We ran PBEsol on HSE06 geometries on the cadmium-zinc pair (Cd_Ga–Zn_Ga) in GaN (charge 0, spin 1, about C1 symmetry, nucleus: Ga with 4 N at 1.93 to 1.95 Å, 1.93 Å from the atom with the most spin, mean of 2 alike) (remark: the isotropic part lacks core polarization) and found that its ⁶⁹Ga isotropic hyperfine coupling is -32.6 MHz and its Ga-69 dipolar hyperfine constant A_dip (A∥ = A_iso + 2A_dip) is -0.70 MHz. When the aluminum-lithium pair (Al_Ga–Li_Ga) in monoclinic Ga2O3 (charge +1, spin 3/2, on the Ga site with 4 O at a mean 1.84 Å and the Ga site with 6 O at a mean 2.00 Å, about C1 symmetry, nucleus: Ga with 4 O at 1.82 to 1.89 Å, 3.64 Å from the atom with the most spin) is calculated with HSE06 (remark: the ground state is unsure; the isotropic part lacks core polarization), the ⁶⁹Ga isotropic hyperfine coupling is -26.2 MHz and the Ga-69 dipolar hyperfine constant A_dip (A∥ = A_iso + 2A_dip) is 0.41 MHz.